DFT results

Cu3Pd intermetallic [R-3m, No. 166]
functional: HSE12s
N(E) within ~0.2 eV of E_F: 0.238 states/eV per atom
average Fermi velocity: 11.85 10⁵ m/s

Ca2RuN2 [I4/mmm]
functional: DFT (PBEsol)
N(E) within ~0.2 eV of E_F: 0.562 states/eV per atom
isotropically averaged Drude plasma energy: 3.140 eV
free-carrier plasma energy in the ab plane: 3.138 eV
intraband plasma energy for polarisation parallel to the c axis: 3.144 eV
product of resistivity and electron mean free path, averaged over directions: 17.39 10⁻¹⁶ Ω m²
(ρλ)_ab: 18.52 10⁻¹⁶ Ω m²

Sn3Sb2 (tin antimonide) [P-3m1, No. 164]
functional: OFR2
N(E) within ~0.2 eV of E_F: 0.493 states/eV per atom

V4Cr intermetallic [R-3m, No. 166], shear strain of +2.25% between the [11-20] and [0001] directions
functional: mTASK
N(E) within ~0.2 eV of E_F: 1.242 states/eV per atom

V4Pt intermetallic [R-3m, No. 166]
functional: r2SCAN meta-GGA
N(E) within ~0.2 eV of E_F: 0.931 states/eV per atom

Ta2Si (tantalum silicide) [I4/mcm, No. 140], [100] axis strained uniaxially by +1.2%
functional: HISS
N(E) within ~0.2 eV of E_F: 0.343 states/eV per atom
E_strained − E_unstrained: 1.708 meV/atom
uniaxial tensile stress (negative in compression): 3.088 GPa

Cu3Ir4Pb2 intermetallic [P-3m1, No. 164]
functional: MS-PBEl
N(E) within ~0.2 eV of E_F: 0.544 states/eV per atom

ZnSc3Ru2 [P4/mmm]
functional: HSE06 hybrid DFT
N(E) within ~0.2 eV of E_F: 0.547 states/eV per atom

YNi2Zn intermetallic [R-3m, No. 166]
functional: WC
N(E) within ~0.2 eV of E_F: 0.589 states/eV per atom
average Fermi velocity: 3.936 10⁵ m/s

FeNi5 [P-62m]
functional: HISS
N(E) within ~0.2 eV of E_F: 0.423 states/eV per atom
spin polarization near the Fermi level: -49.87 %
largest local magnetic moment (spin contribution): 3.581 μ_B

In4BPSb4 [R3m, No. 160]
functional: DFT (PBEsol)
N(E) within ~0.2 eV of E_F: 0.158 states/eV per atom

CaTiPt2Ga intermetallic [I-4m2, No. 119]
functional: HISS
N(E) within ~0.2 eV of E_F: 0.609 states/eV per atom

ZnGePAs [R3m, No. 160]
functional: r2SCAN meta-GGA
N(E) within ~0.2 eV of E_F: 0.044 states/eV per atom

Cr3N (chromium nitride) [P6_322, No. 182], -1.5% (0001) biaxial strain
functional: DFT (PBEsol)
N(E) within ~0.2 eV of E_F: 0.914 states/eV per atom
E_strained − E_unstrained: 6.992 meV/atom
mean in-plane stress σ_∥ (positive = tensile): -7.971 GPa

Co2GaGe (cobalt gallium germanide) [Fm-3m, No. 225], +1.5% (001) biaxial strain
functional: TM
N(E) within ~0.2 eV of E_F: 0.361 states/eV per atom
average Fermi velocity: 5.411 10⁵ m/s
spin polarization near the Fermi level: 31.96 %
largest local magnetic moment (spin contribution): 0.716 μ_B
E_strained − E_unstrained: 4.683 meV/atom
mean in-plane stress σ_∥ (positive = tensile): 4.159 GPa

ZrTaSnSe6 (zirconium tantalum tin selenide) [P3m1, No. 156]
functional: HSE06 hybrid DFT
N(E) within ~0.2 eV of E_F: 0.251 states/eV per atom